Calculated properties

| Compound | Case | Functional | Remark | Result |
|---|---|---|---|---|
| self-trapped holes (a peroxide at charge +2) in amorphous InGaZnO4 of low density (4.75 g/cm³) | charge +2, as a peroxide ion, with O bonded to In at 2.15 Å, In at 2.52 Å, and O bonded to Ga at 1.96 Å, In at 2.20 Å | DFT-r2SCAN | a learned potential made the glass; the holes would rather be in the valence band | interatomic distance in the O–O bond 1.487 Å; ω_max of the defect (harmonic, host fixed) 864 cm⁻¹; average net Bader charge on that O -0.71 e |
| surface reaction SiH2F2_ads → SiH2F_ads + F_ads on CoSi(100), Co/Si termination | - | rev-vdW-DF2 | not checked against measurements | energy change of the surface reaction, each species adsorbed on its own 0.13 eV |
| SiH2Cl adsorbed on Ir(111) | - | rev-vdW-DF2 | this method missed its lab check | ΔE_f (vs. SiH4(g), HCl(g), H2(g)) -2.39 eV |
| gas-phase formation of TiHCl3 and AlH2Cl from TiCl4 and AlH3 via ligand exchange | - | PBE0-D3(BJ)//ωB97X-D3(BJ) | not checked against measurements | ΔH of reaction at 298 K 11.7 kJ/mol |